Computed values

Crystal & Symmetry & Case & Method & Result & experimental value \\
\hline
hexagonal InNi$_2$ & P6$_3$/mmc, No. 194 & - & PBE & cell parameter a 4.310 Å; length of lattice vector c 5.249 Å; crystal density 9.132 g cm⁻³; average distance from each atom to its closest neighbor 2.534 Å; shortest bond length from In to its first coordination sphere 2.488 Å; first-shell In bond distance (max.) 2.813 Å & a = 4.17, c = 5.12 Å (β, NiAs type) \\
Ta3NbCN3 & Cm & at 12 GPa & r2SCAN & cell parameter a 13.07 Å; cell length b 3.138 Å; length of lattice vector c 5.416 Å; crystal density 11.31 g cm⁻³; average distance from each atom to its closest neighbor 1.984 Å; shortest bond length from N to its first coordination sphere 1.966 Å & - \\